| Crystal | System | Method | Remark | Result | measured |
|---|---|---|---|---|---|
| gaseous SnCl3(OSiMe3) | name: trichloro(trimethylsiloxo)tin | ωB97M-V//ωB97X-D3(BJ) | - | weight of Cl-centered 3p orbitals in the relaxed anion's excess-electron orbital 44 %; weight of Sn-centered 5s orbitals in the relaxed anion's excess-electron orbital 34 %; weight of Sn-centered 5p orbitals in the relaxed anion's excess-electron orbital 15 %; RMS radius of the excess-electron orbital in the relaxed anion 2.3 Å | - |
| amorphous SiO2 with 4.1 OH per nm², carrying the product of Ru(chd)(CO)3 → Ru(chd)(CO)2* + CO | reaction Ru(chd)(CO)2* + H2 → RuH(CO)2(chd·H)*, 1.45 nm² supercell, gas pressure 10 Pa | transition-state theory on r2SCAN+rVV10 | not checked against measurements; one patch of a glass that a learned potential made; the precursor's own reaction is doubtful; the slab has a lower form; with estimated vibrations | log10(A / s⁻¹) for the reaction from the adsorbed state at 250 °C 9.3; log10 of the forward rate constant from the adsorbed state (s⁻¹) at 250 °C -3.4 | - |
| Si | substitutional Be, total spin moment of 0 μB in the 0 charge state and 1 μB in the -1 charge state | DD-r2SCAN | the spin is unsure; depends on the cell's size | acceptor ionization energy (0/1-) 0.12 eV; (0/1-) charge transition level below the CBM 1.02 eV | Si (Fd-3m): defect level above the valence band 0.42 eV (for Be, acceptor) |
| gaseous Ta(O)H(OiPr)2 | name: hydridodiisopropoxooxotantalum | ωB97X-D3(BJ) | - | zero-point vibrational energy (ZPVE) 5.661 eV | - |
| isolated Mo adatom on Cu(100) with 25% Mn in the top layer | - | transition-state theory on RPBE | not checked against measurements; functionals disagree on its spin; the added element's arrangement is assumed; the prefactor is assumed, and may be tenfold off | exchange rate per path with a surface atom at 25 °C 22 s⁻¹; exchange rate per path with a surface atom at 100 °C 5600 s⁻¹; exchange rate per path with a surface atom at 250 °C 3.3e+06 s⁻¹; exchange rate per path with a surface atom at 400 °C 1.2e+08 s⁻¹ | - |
| additional F atom in a-TiN | averaged over structural models, ZPE neglected | PBEsol on rescaled r2SCAN geometries | not checked against measurements; a cell of the glass isn't fully settled; a most stable site has a host atom moved to another place, and a lower one may have been missed; a learned potential made the glass | solution energy per atom at the most stable site relative to F2 gas -4.14 eV | - |
| wurtzite ZnO doped with Mg (50% of all cation sites), with the dopants restricted to alternating c-planes | σ = 0, Zn24Mg24O48 supercell | r2SCAN+rVV10 | - | mean Z* of Mg normal to the c axis 1.80 e; average Born effective charge of Mg along the c axis 2.04 e; mean Z* of Zn normal to the c axis 2.08 e; average Born effective charge of Zn along the c axis 1.91 e; mean Z* of O normal to the c axis -1.94 e; average Born effective charge of O along the c axis -1.97 e | - |
| Mo(110) with adsorbed MoHO2Br | - | rev-vdW-DF2 | some starts fell apart, so it may be short-lived | net charge of the adsorbed species by Bader analysis -2.21 e; ΔΦ (after minus before adsorption) at one adsorbate per 1.12 nm² -0.31 eV; highest harmonic wavenumber of the adsorbate 1393 cm⁻¹ | - |
| InGaZnO4 quenched into the amorphous state at 3 K ps⁻¹ | O atom (bonded to 1 In, 1 Ga and 2 Zn; 2.82 Å from the defect) at an O vacancy (charge 0; the missing O was bonded to 2 Ga and 1 Zn; nearest metals Ga at 1.4 Å, Zn at 1.4 Å, Ga at 2.1 Å, Zn at 3.5 Å and Zn at 3.6 Å) | HSE06 on r2SCAN geometries | such values missed their lab check; a learned potential made the glass; the sign means little, as η is near 1 | ¹⁷O quadrupolar coupling constant C_Q 1.79 MHz | - |
| non-crystalline RuO2 skin on Ru(0001) carrying 3.8 OH groups per nm² (native oxide of ruthenium, modelled) | reaction O-H* + Hf(NMe2)4 → O-Hf(NMe2)3* + HNMe2 (Hf(NMe2)4 = tetrakis(dimethylamido)hafnium), 1.57 nm² supercell, gas pressure 10 Pa | transition-state theory on rev-vdW-DF2//r2SCAN+rVV10 | this method missed its lab check on sticking probabilities; its electronic state is in doubt; one patch of a glass that a learned potential made | log10 of the reverse rate constant in s⁻¹ at 250 °C 10.7; base-10 logarithm of the reactive sticking coefficient, 250 °C 0.0 | - |
| gas-phase dissociative ionization e⁻ + AlCl(NMe2) → AlCl + NMe2⁺ + 2 e⁻ | - | r2SCAN-D4//ωB97X-D3(BJ) | not checked against measurements; a ground state's spin is unsure; the ion is taken intact, though it has a lower isomer | thermochemical threshold at 0 K 10.63 eV | - |
| monoclinic HfO2 | H in an interstitial position, total spin moment of 1 μB in the 0 charge state and 0 μB in the -1 charge state | hybrid DFT (HSE06) | one charge is never the lowest (negative U) | acceptor ionization energy (0/1-) 2.68 eV; (0/1-) charge transition level below the CBM 3.04 eV | - |